Computed values

ZB GaAs, Cu_{Ga}, net spin moment: 2 μB for charge 0, 1 μB for charge -1 / DD-r2SCAN + one-dimensional multiphonon theory with HSE06 coupling (remark: from an extrapolated curve; such values missed their lab check badly, and real capture can be far faster) / direct nonradiative multiphonon hole capture cross section at T = 300 K, initial charge state -1: 2.1e-15 cm²
Mo₃Si(110) surface reaction SiCl₄* → SiCl₃* + Cl* (Si-terminated slab, 8.9 at./nm² of preadsorbed Si), surface cell area 1.35 nm² / RPBE//rev-vdW-DF2 / apparent activation barrier, referenced to the gas-phase reactant: 1.69 eV
(101) surface of α-cristobalite SiO₂ with 4.9 Q³ silanols/nm², band of the torsion of OH bonded to Ge (mixed with the torsion of OH bonded to Si; the lower in wavenumber of 2 such; one mode per cell) at the reacting site after the step Ge-O-H* + Hf(NMe2)4 → Ge-O-Hf(NMe2)3* + HNMe2 (earlier: GeCl4 binds at O-H and loses Cl as HCl, then H2O replaces the grafted group's Cl with OH, releasing HCl (three times)), cell area 1.6 nm² / PBEsol (remark: such values missed their lab check in r2SCAN+rVV10; the product may have lower forms; less sure, as it couples to atoms that were held) / band position (harmonic approximation): 631 1/cm
adlayer of vtms on Al/Cu-terminated η2-CuAl(001) (axes b < c < a), 1.48 nm² cell, vtms: vinyltrimethylsilane, SiC5H12 / rev-vdW-DF2 (remark: not checked against measurements) / ΔE_ads per adsorbate (mean, 0.7 nm^-2, negative = exothermic): -1.63 eV / ΔE_ads per adsorbate (mean, 1.4 nm^-2, negative = exothermic): -1.63 eV / ΔE_ads per adsorbate (mean, 2.0 nm^-2, negative = exothermic): -1.56 eV / ΔE_ads per adsorbate (mean, 2.7 nm^-2, negative = exothermic): -1.40 eV
Mg at the Σ3(111)[1-10] symmetric tilt CTB of fcc Rh, substitutional solute on the Rh site, 3.2 atoms nm⁻² / r2SCAN + Landauer transport (remark: this method missed its lab check on pure metals' clean boundaries; may not be converged) / segregation-induced change in GB specific resistance: 0.221 fΩ m² / Sharvin-corrected specific resistance: 0.295 fΩ m² / mean electron reflectance: 39.5 % / area-normalised Landauer conductance, G/A: 1.339 ×10¹⁵ S/m²
layered hexagonal AlN (layers constrained to be planar) co-doped with 2.08% Ca on the cation sublattice and 2.08% O on the anion sublattice, fully relaxed, single Al₄₇CaN₄₇O SQS / LDA (remark: not checked against measurements) / unit-cell dimension a: 3.286 Å / lattice constant c: 4.127 Å
monoclinic ZrO2 (P21/c), Au on Zr's site, charge -2, spin 1/2, about C1 symmetry, nucleus: O with 3 Zr at 2.15 to 2.22 Å and 1 Au at 2.22 Å, 2.22 Å from the atom with the most spin / HSE06 / Fermi contact hyperfine coupling a_iso of ¹⁷O: -71.3 MHz / axial component of the ¹⁷O hyperfine tensor, (A∥ − A_iso)/2: -20.9 MHz / ¹⁷O NQCC: -2.70 MHz / η_EFG: 0.29 / N↑ − N↓ in the atom's Voronoi cell: 0.125 electrons / local s-channel spin population (PAW-sphere projection): 0.009 electrons
C (Fd-3m), vanadium (V, which isn't a vacancy) on C's site, charge 0, spin 1/2, about D2d symmetry / r2SCAN on HSE06 geometries / integrated spin density summed over all C sites: 0.13 electrons / integrated spin density summed over all V sites: 0.87 electrons
bare Cu2O(111), surface Cu atom (bonded to O, and to Cl of the adsorbate; 0.7 Å below the adsorbate-free surface's top heavy atom) beside reacted SiMe3Cl (split into C3H9Si (on Cu and O) and Cl (on Cu)), coverage 0.81 per nm² / PBEsol ΔSCF on r2SCAN+rVV10 geometries (remark: its lab check passed, but had no case like this; another termination may be more stable; the surface is metastable, as it has a lower form; includes a rearrangement of the slab; other products may be lower; less sure for a transition metal in a compound) / Cu 2p3/2 chemical shift referenced to the substrate's own Cu 2p3/2 line: 0.26 eV
V_O near the a-Al₂O₃/a-SiO₂ interface, 6.1 Å into the amorphous SiO2 from interface 1, total charge +1, reaction: among the atoms of Si-H-Si, a step that breaks Si-H and forms O-H / HISS (remark: one path at one site in one model; a more direct path may be much lower; may include a change elsewhere in the stack; more than one step, with one saddle converged; a lower spin state wasn't relaxed; not checked against measurements) / forward reaction barrier: 3.63 eV / backward barrier: 1.20 eV
a-GaZnO (Ga:Zn = 2:1), O atom (bonded to 3 Ga; 2.49 Å from the defect) at an O vacancy with one H 2.2 Å away (charge -1; as H on metal; the missing O was bonded to 2 Ga and 1 Zn; the metals nearest to the vacant site are Ga at 1.2 Å, Zn at 1.9 Å, Ga at 2.4 Å, Ga at 2.7 Å and Zn at 3.1 Å) / LAK on r2SCAN geometries (remark: such values missed their lab check; a learned potential made the glass; metals trap two of the electrons) / electric quadrupole coupling constant C_Q of the O-17 nucleus: 5.23 MHz
Al₂Sc (Fd-3m), freestanding 0.95-nm-diameter nanowire oriented along the [110] direction, 21-atom Al₁₄Sc₇ repeat unit / r2SCAN / fraction of bulk bonds broken in the ideal cut (bond cutoff 3.76 Å): 29 % / fraction of atoms with CN < CN_bulk in the ideal bulk-truncated structure: 76 %
polar orthorhombic HfO₂ (Pca2₁), Ta_{Hf}, charge 0, spin 1/2, about C1 symmetry, nucleus: O with 1 Ta at 2.13 Å and 3 Hf at 2.13 to 2.23 Å, 2.13 Å from the atom with the most spin / r2SCAN on HSE06 geometries (remark: the electron may be partly the host's own; in a test radical the isotropic part was over 25% off the all-electron value) / Fermi contact hyperfine coupling a_iso of ¹⁷O: -3.13 MHz / axial component of the ¹⁷O hyperfine tensor, (A∥ − A_iso)/2: -4.47 MHz
Au adatom on Mo(211) / transition-state theory on r2SCAN+rVV10 (remark: this method missed its lab check on barriers; the slab's magnetism may be an artefact) / single-path hopping rate in the most favorable direction at 25 °C: 3.5e+07 s⁻¹ / single-path hopping rate in the most favorable direction at 100 °C: 2.7e+08 s⁻¹ / single-path hopping rate in the most favorable direction at 250 °C: 2.7e+09 s⁻¹ / single-path hopping rate in the most favorable direction at 400 °C: 9.8e+09 s⁻¹
the reaction Al(N(CH3)2)3Cl* → Al(N(CH3)2)3* + Cl* on Al/Ru-terminated RuAl(110) / RPBE//rev-vdW-DF2 (remark: this method puts whole depositions too far uphill) / reaction energy with each species adsorbed separately: -0.43 eV
Co (Fm-3m), S–vacancy complex, ferromagnetic state, 12-fold Co-coordinated S, including the cost of creating the vacancy, H₂S as S source and H₂ as by-product / r2SCAN on rescaled RPBE geometries (remark: not checked against measurements; this functional tends to overestimate metals' moments) / energy of solution ΔE_sol (ZPE not included): 1.39 eV
lanthanum-doped ZrO₂ in the polar Pca2_1 phase, La on 6.25% of cation sites with compensating V_O on 1.56% of O sites, (111) film, 0% biaxial strain, Zr₃₀La₂O₆₃ SQS cell, homogeneous polarization switching via the tetragonal phase / r2SCAN+rVV10 / transition-state volume per cation: 34.63 Å³ / calculated band-gap energy (at the transition state): 3.9 eV
A-La₂O₃, nearest-neighbor Zr_{La}–Hᵢ pair, charge +1, spin 1/2, about C1 symmetry, nucleus: La with 7 O at 2.34 to 2.84 Å, 4.78 Å from the atom with the most spin / DD-PBE0 on HSE06 geometries (remark: this charge is never the stable one) / N↑ − N↓ in the atom's Voronoi cell: 0.005 electrons
zinc- and germanium-codoped wurtzite AlN, with 4.17% and 4.17% of cation sites occupied, respectively, 0 GPa, one Al₄₄Zn₂Ge₂N₄₈ quasirandom supercell, spatially uniform +P to −P switching through P6_3/mmc / r2SCAN+rVV10 / transition-state volume per cation: 19.72 Å³ / (c/a)_TS: 1.294 / calculated band-gap energy (at the transition state): 3.3 eV
initially bare GaN(10-10), after replacing 2 N by 3 O at 4.1 places per nm², reaction 2 N(surface) + 3 H2O(g) → 3 O(surface) + 2 NH3(g), 0.99 nm² surface cell / HSE06//r2SCAN+rVV10 (remark: not checked against measurements) / mean energy change of the reaction on going from zero to this coverage: -2.69 eV / mean differential reaction energy over the coverage step from 3.0 per nm² to this coverage: -2.54 eV
dissociation SiH₂I₂* → SiHI₂* + H* on the mixed Ru/Si-terminated RuSi(110) surface (CsCl structure) precovered with 6.2 CO per nm², surface cell area 0.97 nm² / harmonic transition-state theory on r2SCAN+rVV10//rev-vdW-DF2 (remark: the same calculation in rev-vdW-DF2 missed its lab check on clean surfaces' barriers) / log10 of the reverse reaction rate per site in s⁻¹ at unit coverages and 300 °C: 3.1 / common logarithm of the reaction probability per surface collision from the gas phase at 300 °C, layer blocking not included: 0.0
Ti(CH₃)Cl₃* dissociation to Ti(CH₂)Cl₃* and H* on CH₃-precovered (8.8 nm⁻²), Si-terminated C54-TiSi₂(111), surface cell area 1.36 nm² / RPBE//rev-vdW-DF2 (remark: the surface itself rearranges; the layer rearranges into a higher form than its reference, and a lower one may exist; may include a further rebuilding of the surface; the clean surface was searched harder than the layer; it binds differently on the clean surface) / ΔETS relative to the clean surface (gas-phase reference for both): 2.65 eV
bare (010)-oriented β-Ga₂O₃ surface, O atom (in ClMoO2; bonded to Mo) of reacted MoO2Cl2 (split into ClMoO2 (on Ga and O) and Cl (on Ga)), coverage = 0.73/nm2 / PBEsol ΔSCF on r2SCAN+rVV10 geometries (remark: not checked against measurements; the surface is metastable, as it has a lower form; other products may be lower; less sure, as electrons probably drifted into a level that the hole pulls down) / chemical shift ΔEb of the oxygen 1s binding energy relative to oxygen bonded to molybdenum in MoO₂Cl₂ vapour: -1.59 eV
ferroelectric LiNbO₃ (R3c), Agᵢ / G0W0@r2SCAN + r2SCAN relaxation energies (remark: a lower state may be missing; less sure for a partly filled d or f shell; a charge may not be stable; the host's gap is unsure; the guest may have taken a host atom's site; not converged with the cell's size; not checked against measurements) / (2+/+) CTL above the VBM: 1.87 eV
Sb₂Te₃, primary knock-on tellurium atom, tetradymite-type (R-3m), 3-fold Sb coordination of the PKA, 140 atoms, 0 K, r2SCAN+rVV10 lattice constants, PKA launched ~3° from the reversed direction of one bond, 86° from the nearest PKA→neighbour bond vector, polar angle 122° from c, passing 1.2 Å from the Te atom 3.7 Å along its path, one run with E_PKA = 11.9 eV / PBEsol on r2SCAN geometries (remark: not checked against measurements) / max. PE over trajectory frames (perfect lattice taken as zero): 8.12 eV
amorphous indium gallium zinc oxide with an atomic ratio of In:Ga:Zn = 3:2:1, O atom (bonded to 3 In and 1 Ga; 3.96 Å from the defect) at an O vacancy holding one H (charge -1; as H on metal; the missing O was bonded to 3 In; nearest metals In at 1.9 Å, In at 2.0 Å, In at 2.4 Å, In at 3.0 Å and Ga at 3.5 Å) / r2SCAN (remark: such values missed their lab check; a learned potential made the glass; metals trap two of the electrons, and in HSE06 such forms are almost never as stable as charge +1) / electric quadrupole coupling constant C_Q of the O-17 nucleus: 2.68 MHz / quadrupolar asymmetry: 0.79
sublimation 1/2 Ga2(C4H11OSi)2(CH2SiMe3)4(s) → GaC12H33OSi3(g) (C4H11OSi has SMILES C[Si](C)(C)C[O-], CH2SiMe3 has SMILES C[Si](C)(C)[CH2-]), P-1 phase, molecular solid, 2 formula units in each primitive cell / r2SCAN+rVV10//rev-vdW-DF2 (remark: the same calculation in rev-vdW-DF2 missed its lab check on differences between like compounds) / sublimation energy at 0 K without ZPE: 179.7 kJ/mol / ΔH_sub(298 K): 174.7 kJ/mol
MgZn₃Se₄ (P-43m), C_{Mg}, ordered alloy, chemical potentials referenced to the elemental phases / HSE06 (remark: not checked against measurements) / defect formation energy with EF halfway between the VBM and CBM: 7.66 eV / equilibrium charge state for a mid-gap Fermi level: 1 e / E_form at the VBM (q = +2): 5.28 eV / E_form at the VBM (q = +1): 6.33 eV / E_form at the VBM (q = -1): 9.53 eV / E_form at the VBM (q = -2): 11.88 eV
metal-insulator-metal stack (amorphous HfO₂, Ti₃AlC(001) electrodes), F on O's site (1.8 Å into the amorphous HfO2 from the electrode's outer plane; nearest its centre are F at 0.0 Å, Al at 1.9 Å and Hf at 2.3 Å) in a stack / PBEsol on r2SCAN geometries (remark: atoms' shifts narrowly missed their lab check; one small model of the interface; the stack's own moments are left out) / change in initial-state Al 2p binding energy caused by the defect at one atom 1.9 Å from its centre: 0.26 eV / mean initial-state Hf 4f core-level shift (CLS) in binding energy due to the defect for 2 atoms at 2.3 Å from its centre: 0.33 eV / defect-induced O 1s BE shift without final-state effects (one atom 2.6 Å from the defect center, lower signed value of the 2 site types there): 0.08 eV / initial-state O 1s core-level shift (CLS) in binding energy due to the defect for a single atom at 2.6 Å from its centre (higher in value of 2 inequivalent sites there): 0.15 eV / change in initial-state O 1s binding energy caused by the defect at one atom 2.8 Å from its centre: 0.12 eV / change in initial-state O 1s binding energy caused by the defect at one atom 3.0 Å from its centre: 0.13 eV
bare MgO(100), ordered monolayer of the alcohol C18H38O (R-OH → RO* + H*, R = octadecyl, H* on a surface anion), 4.55 molecules per nm², 2 per cell / rev-vdW-DF2 (remark: this kind of calculation missed its lab check; protons moved, so the layer isn't quite the equation's product) / adlayer thickness from the outermost atom of the uncoated surface to that of the adsorbates, disregarding hydrogen: 20.0 Å
hydroxylated w-ZnO(0001) with a bridging OH coverage of 5.6 nm⁻², I atom (in I3Sn; bonded to Sn) of the adsorbed product of the step O-H* + SnI4 → O-SnI3* + HI, coverage = 0.92/nm2 / HSE06 ΔSCF on r2SCAN+rVV10 geometries (remark: its lab check passed, but had no case like this; the slab has an unscreened polarization field; the slab's own field lowers the top's lines by roughly 0.2 eV against the substrate's; the product may have lower forms; less sure, as electrons probably drifted into a level that the hole pulls down) / EB(I 3d5/2) (adsorbate-free surface E_vac = 0, calibrated to one experimental line): 623.55 eV
outward diffusion of H at the Ni-terminated δ-Ni2Si(100) surface, axes b < a < c, the most weakly bound atom of an adsorbed layer of 9.6 H atoms/nm² (5 per cell), with the others left on the surface, from its most stable site up to 2.15 Å deep to that on the surface / r2SCAN+rVV10 on rescaled rev-vdW-DF2 geometries (remark: not checked against measurements) / overall activation energy (no ZPE): 0.42 eV